Simulation summary

compound & system & method & remark & energy of adsorption, negative when adsorption is favorable [eV] \\
\hline
SiMe3(OMe) adsorbed on β-Si3N4(0001) with 6.0 NH2 and 6.0 NH per nm² & coverage 0.67 per nm², intact & ωB97M-V//r2SCAN+rVV10 & not checked against measurements & -0.52 \\